{"compound": "gaseous Co(CO)3(NO)", "system": "name: tricarbonyl(nitrosyl)cobalt", "method": "B2GP-PLYP-D3(BJ)//ωB97X-D3(BJ)", "remark": "not checked against measurements", "ionization energy (adiabatic) [eV]": 7.83, "EA_adiab [eV]": 1.09, "vertical detachment energy of the anion [eV]": 1.80}
{"compound": "Al-terminated θ-CuAl2(110) under a thin melt-quenched Al2O3 layer", "system": "layer of 49 atoms per nm², mean of 2 samples, cut with its top layer 1.35 Å above the next (Al) layer, termination variant 1, 163 Å² surface cell", "method": "r²SCAN", "remark": "a learned potential made the layer", "average Al-Al bond length between deposited atoms and substrate atoms [angstrom]": 2.76, "d(Al–O), mean over bonds between added atoms and substrate [angstrom]": 1.85}